Simulation summary

rSCAN predicts that Fe3Ni2 (space group P-3m1) has an electronic DOS in a window of about ±0.2 eV centered on the Fermi energy of 0.631 states/eV per atom, a spin polarization near the Fermi level of -56.62 % and a maximum spin magnetic moment on a single atom of 3.093 μ_B. In experiments on Fe0.6Ni0.4 (alloy, Fm-3m), the ordered moment is 2.44 μB (polycrystal, for Fe, 298 K, disordered, neutron scattering).

WC predicts that Nb3Ru4In (space group R-3m) has an electronic DOS in a window of about ±0.2 eV centered on the Fermi energy of 1.011 states/eV per atom.

r2SCAN meta-GGA predicts that D019 WCo3 (space group P63/mmc) (FM ordering) has an electronic DOS in a window of about ±0.2 eV centered on the Fermi energy of 0.622 states/eV per atom, a spin polarization near the Fermi level of 13.30 % and a maximum spin magnetic moment on a single atom of 0.572 μ_B.

DFT (PBEsol) gives Fe3PtPd2Ni2 (space group Amm2) (biaxially strained by +1% in the (010) plane, cell otherwise fixed) an electronic DOS in a window of about ±0.2 eV centered on the Fermi energy of 0.833 states/eV per atom, a spin polarization near the Fermi level of -62.17 % and a maximum spin magnetic moment on a single atom of 3.003 μ_B.